Computed values

compound, case, theory, remark, result
gas-phase ligand exchange Ir(EtCp)(CO)2 + AlH3 → IrH(CO)2 + AlH2(EtCp), -, PBE0-D3(BJ)//ωB97X-D3(BJ), not checked against measurements; one step's saddle wasn't found in DFT, H(TS) − ΣH(isolated starting reactants) at 298 K for step 1 of 2 on the singlet path 19.1 kJ/mol
w-AlN with 4.17% of the anion sites occupied by C and 4.17% by O, "zero stress, Al48C2N44O2 supercell, homogeneous polarization switching via the layered hexagonal phase", DFT (r2SCAN), the same calculation in r2SCAN+rVV10 missed its lab check; real films switch at far lower fields, "intrinsic Ec from the steepest slope of the path (forward) 28.3 MV/cm; backward-switching intrinsic Ec, from the steepest gradient of the energy–polarization path 28.8 MV/cm"